Computed values

With r2SCAN+rVV10, we obtain for SrZnSe2 (I-42d) a smallest principal effective mass of holes of 0.25 m₀, a largest principal effective mass of holes of 0.98 m₀, an energy separation between the VBM and the opposite-spin valence band edge of 0.00 eV and an energy separation between the highest and second-highest valence bands at the VBM k-point of 1.19 eV.
Calculations on SrGaAlSe₄ (P4/nbm) with r2SCAN+rVV10 yield a smallest principal effective mass of holes of 0.72 m₀, a largest principal effective mass of holes of 1.18 m₀, an energy separation between the VBM and the opposite-spin valence band edge of 0.00 eV and an energy separation between the highest and second-highest valence bands at the VBM k-point of 0.34 eV.
With r2SCAN+rVV10, we obtain for ScPS₄ (P-1) a smallest principal effective mass of holes of 1.10 m₀, a largest principal effective mass of holes of 2.73 m₀, an energy separation between the VBM and the opposite-spin valence band edge of 0.00 eV and an energy separation between the highest and second-highest valence bands at the VBM k-point of 0.33 eV.
Calculations on RaLaAuS₃ (Cmcm) with r2SCAN+rVV10 yield a smallest principal effective mass of holes of 0.51 m₀, a largest principal effective mass of holes of 1.94 m₀, an energy separation between the VBM and the opposite-spin valence band edge of 0.00 eV and an energy separation between the highest and second-highest valence bands at the VBM k-point of 0.14 eV.
With r2SCAN+U+rVV10, we obtain for BiCrO₃ (Pnma) a smallest principal effective mass of holes of 0.93 m₀, a largest principal effective mass of holes of 1.75 m₀, an energy separation between the VBM and the opposite-spin valence band edge of 0.00 eV and an energy separation between the highest and second-highest valence bands at the VBM k-point of 0.23 eV.
Calculations on BaInAlSe₄ (P4/nbm) with r2SCAN+rVV10 yield a smallest principal effective mass of holes of 1.01 m₀, a largest principal effective mass of holes of 1.36 m₀, an energy separation between the VBM and the opposite-spin valence band edge of 0.00 eV and an energy separation between the highest and second-highest valence bands at the VBM k-point of 0.00 eV.
Calculations on MgSc₂Se₄ spinel with r2SCAN+rVV10 yield a smallest principal effective mass of holes of 0.83 m₀, a largest principal effective mass of holes of 0.83 m₀, an energy separation between the VBM and the opposite-spin valence band edge of 0.00 eV and an energy separation between the highest and second-highest valence bands at the VBM k-point of 0.00 eV.